First-principles data

HSE06 run on cubic RhNiAl₂ (space group Fm3̄m, cubic) finished: density of states within about 0.2 eV of the Fermi level = 0.464 states/eV per atom, mean Fermi velocity = 6.392 10⁵ m/s
PBEsol run on NiPdAu4Sn8 (space group C2/m) finished: volume = 22.1 Å³/atom